(101) surface of α-cristobalite SiO2 with a single-silanol density of 4.9 nm⁻², etch step (*O)SiF3 + HBr(g) → *OH + SiBrF3(g) (HBr breaking the last Si-O back bond; once the site has reacted with 2 HF), lateral cell size: 1.63 nm²; HSE06-D3(BJ)//r2SCAN+rVV10; calculated gap of the thin slab with its surface states (before the step) 7.73 eV; highest occupied level of the slab (before the step, relative to vacuum) -9.20 eV; lowest unoccupied level of the slab (before the step, relative to vacuum) -1.47 eV; calculated gap of the thin slab with its surface states (after the step, with any gaseous product gone) 7.70 eV; highest occupied level of the slab (after the step, with any gaseous product gone, relative to vacuum) -9.09 eV; lowest unoccupied level of the slab (after the step, with any gaseous product gone, relative to vacuum) -1.39 eV
Si(110) surface with each topmost Si atom bonded to one H atom, etch step (*Si)(*SiH)2Si(OH) + H2O(g) + H2O(g) → (*Si)(*SiH)Si(OH)2 + *SiH2 + H2O(g) (H2O breaking the Si-Si chain bond, with a second H2O as the proton's relay), lateral cell size: 1.25 nm²; r2SCAN+rVV10 (remark: its k-points omit Γ, so the gap may be too wide); calculated gap of the thin slab with its surface states (before the step) 2.07 eV; calculated gap of the thin slab with its surface states (at the transition state) 1.98 eV; calculated gap of the thin slab with its surface states (after the step, with any gaseous product gone) 2.04 eV